First-principles data

Li3Tl5Ag2O10 [C2/m] | DFT (r2SCAN) | ΔEf: -0.92 eV atom⁻¹
Hf4CuBe2 [Cmmm] | DFT (r2SCAN) | ΔEf: 0.01 eV atom⁻¹
NaInSe2 [P6_3/mmc] | DFT (r2SCAN) | ΔEf: -0.99 eV atom⁻¹
TlSn2IrS6 [C2/m] | r2SCAN+rVV10 | ΔEf: -0.58 eV atom⁻¹
Np2Pt3Si4 [Cmcm] | DFT (r2SCAN) | ΔEf: -1.00 eV atom⁻¹
Hf4SiAsTe3 [R3m] | r2SCAN+rVV10 | ΔEf: -0.91 eV atom⁻¹
LaMnCoSi2 [I-4m2] | DFT (r2SCAN) | ΔEf: -0.61 eV atom⁻¹
CaTiN2 [P4/nmm] | rev-vdW-DF2 | ΔEf: -1.58 eV atom⁻¹
Rh2IrPt [R3m] | DFT (r2SCAN) | ΔEf: 0.01 eV atom⁻¹
CdReF6 [P4/m] | DFT (r2SCAN) | ΔEf: -2.29 eV atom⁻¹
SrCaZn4N4 [P-3m1] | DFT (r2SCAN) | ΔEf: -0.48 eV atom⁻¹
(S2N2)(SF2)2 [C2/m] | r2SCAN+D4 | ΔEf: -0.37 eV atom⁻¹
CsGa27Ge25Te26 [P3] | r2SCAN+rVV10 | ΔEf: -0.28 eV atom⁻¹
HfRhSi [Pnma] | DFT (r2SCAN) | ΔEf: -1.12 eV atom⁻¹
MgV2Mo [Fm-3m] | DFT (r2SCAN) | ΔEf: 0.17 eV atom⁻¹
BiAl2SbO6 [P6_3] | r2SCAN+rVV10 | ΔEf: -2.37 eV atom⁻¹
Li2Ta2Ir3Al [R3m] | DFT-PBE | ΔEf: -0.56 eV atom⁻¹
CsGaS2-mC16 [C2/c] | vdW-DF3-opt2 | ΔEf: -1.11 eV atom⁻¹
CsRbMg2F6 [Fm-3m] | r2SCAN0 | ΔEf: -3.56 eV atom⁻¹
Sr4SiIBr3 [C2/m] | DFT (r2SCAN) | ΔEf: -1.69 eV atom⁻¹
Ta3NbOs4Ga2 [R-3m] | DFT (r2SCAN) | ΔEf: -0.35 eV atom⁻¹
AcMg4P3Te [P3m1] | r2SCANh | ΔEf: -1.08 eV atom⁻¹
RbCdGeAs2 [P-1] | r2SCAN+rVV10 | ΔEf: -0.40 eV atom⁻¹
K2MgH4 [I4/mmm] | r2SCANh | ΔEf: -0.36 eV atom⁻¹
AgMgO2 [I4/mcm] | DFT (r2SCAN) | ΔEf: -1.42 eV atom⁻¹
ZnHfN2 [Pmc2_1] | DFT (r2SCAN) | ΔEf: -1.12 eV atom⁻¹
MnPt2Be [I4/mmm] | DFT (r2SCAN) | ΔEf: -0.65 eV atom⁻¹
inverse perovskite potassium auride oxide | rev-vdW-DF2 | ΔEf: -0.84 eV atom⁻¹
lithium calcium silicate (Li2CaSiO4) [I-42m] | r2SCAN+rVV10 | ΔEf: -2.95 eV atom⁻¹
ZnTe2O5 [Pbcn] | DFT (r2SCAN) | ΔEf: -1.21 eV atom⁻¹
MoTc2Ga2Ge4 [I4mm] | DFT (r2SCAN) | ΔEf: -0.19 eV atom⁻¹
Ra2MgUO6 [P6_3mc] | DFT (r2SCAN) | ΔEf: -3.20 eV atom⁻¹